r2SCAN+rVV10 run on free-standing (101) slab of polar orthorhombic (Pca21) HfO2 with 8 cation layers, polar axis c, with 1 × (Cl⁻ added on the positive face and H⁺ added on the negative face) per 36 Å² cell (remark: not checked against measurements) finished: mean bond length of Cl bound to 1 cation (at the polarization's positive face) = 2.41 Å, mean Bader charge of Cl bound to 1 cation (at the polarization's positive face) = -0.70 e, mean bond length of O bound to 2 cations (at the polarization's positive face) = 2.00 Å, mean Bader charge of O bound to 2 cations (at the polarization's positive face) = -1.27 e, mean bond length of O bound to 3 cations (at the polarization's positive face) = 2.12 Å, mean Bader charge of O bound to 3 cations (at the polarization's positive face) = -1.31 e